Simulation summary

We ran r²SCAN on Li8Be5(BO3)6 in #2 and found that its electron mass (at 6° from [011]) is 0.50 m_e, its electron mass (at 5° from the normal to the bc plane) is 0.81 m_e and its electron mass (at 4° from [01−1]) is 0.87 m_e. We ran r²SCAN on ZnSeO4 in Pmn21 and found that its electron mass (along c) is 0.36 m_e, its electron mass (along b) is 0.37 m_e and its electron mass (along a) is 0.40 m_e. We ran r²SCAN on CaP2 in #14 and found that its electron mass (at 10° from c) is 0.52 m_e, its electron mass (at 10° from the normal to the bc plane) is 1.0 m_e and its electron mass (along b) is 1.1 m_e. When AgAs15 in #2 is calculated with r²SCAN+rVV10, the electron mass (at 21° from [1−10]) is 0.22 m_e, the electron mass (at 12° from the normal to the ab plane) is 0.78 m_e and the electron mass (at 6° from [110]) is 2.2 m_e. We ran r²SCAN+rVV10 on C5H5CoN2S2 in P21/c and found that its electron mass (at 6° from c) is 2.3 m_e, its electron mass (at 6° from the normal to the bc plane) is 14 m_e and its electron mass (along b) is 25 m_e. When Ag3NbO4 in #15 is calculated with r²SCAN, the electron mass (at 3° from [101]) is 1.1 m_e, the electron mass (along [10−1]) is 2.4 m_e and the electron mass (along b) is 3.0 m_e. We ran r²SCAN on Sr3PoO6 in P21/c and found that its electron mass (along b) is 0.74 m_e, its electron mass (at 13° from c) is 0.94 m_e and its electron mass (at 13° from the normal to the bc plane) is 0.97 m_e. When SrAl3CmO7 in #35 is calculated with r²SCAN, the electron mass (along b) is 0.45 m_e, the electron mass (along c) is 0.48 m_e and the electron mass (along a) is 0.50 m_e. When CsCaHF2 in #123 is calculated with r²SCAN, the electron mass (in the ab plane) is 0.72 m_e and the electron mass (along c) is 1.1 m_e. When Ba6BiAs2P in #14 is calculated with r²SCAN+rVV10, the electron mass (at 16° from the normal to the ab plane) is 0.21 m_e, the electron mass (along b) is 0.29 m_e and the electron mass (at 16° from a) is 0.32 m_e. We ran r²SCAN on PbSn(AsO4)2 in #12 and found that its electron mass (along b) is 0.39 m_e, its electron mass (at 14° from c) is 0.48 m_e and its electron mass (at 14° from the normal to the bc plane) is 0.71 m_e. We ran r²SCAN+rVV10 on Cs3Li2NpBr9 in #164 and found that its electron mass (in the ab plane) is 6.2 m_e. When KNaNdNbO5 in #129 is calculated with r²SCAN, the electron mass (in the ab plane) is 0.78 m_e and the electron mass (along c) is 1.2 m_e. When CdZnO2 in #33 is calculated with r²SCAN, the electron mass (along b) is 0.12 m_e, the electron mass (along a) is 0.12 m_e and the electron mass (along c) is 0.14 m_e. We ran r²SCAN+U+rVV10 on KCoRuCl6 in C2 and found that its electron mass (along a) is 14 m_e. We ran r²SCAN+U on MnSbPoO6 in Cc and found that its electron mass (at 16° from [101]) is 0.97 m_e, its electron mass (along b) is 2.7 m_e and its electron mass (at 17° from [10−1]) is 7.4 m_e. When KNaLiPS4 in #82 is calculated with r²SCAN, the electron mass (in the ab plane) is 1.0 m_e and the electron mass (along c) is 0.63 m_e. We ran r²SCAN+U on Li2FeO3 in #5 and found that its electron mass (along b) is 7.4 m_e, its electron mass (at 4° from [101]) is 8.6 m_e and its electron mass (at 4° from [10−1]) is 14 m_e. We ran r²SCAN on GdOS in #64 and found that its electron mass (along c) is 0.44 m_e, its electron mass (along b) is 0.45 m_e and its electron mass (along a) is 13 m_e. When Cs3TlCe2S6 in #12 is calculated with r²SCAN+rVV10, the electron mass (along b) is 15 m_e. We ran r²SCAN+rVV10 on RbAuCl4 in #15 and found that its electron mass (at 3° from a) is 2.6 m_e, its electron mass (along b) is 10 m_e and its electron mass (at 3° from the normal to the ab plane) is 34 m_e. We ran r²SCAN+rVV10 on Rb2YAcS4 in P2/m and found that its electron mass (along b) is 0.55 m_e, its electron mass (at 6° from a) is 0.60 m_e and its electron mass (at 6° from the normal to the ab plane) is 0.75 m_e. When BaNpVO6 in #149 is calculated with r²SCAN, the electron mass (in the ab plane) is 4.1 m_e and the electron mass (along c) is 15 m_e. When MnGeO4 in #65 is calculated with r²SCAN+U, the electron mass (along a) is 0.26 m_e, the electron mass (along b) is 0.75 m_e and the electron mass (along c) is 0.95 m_e.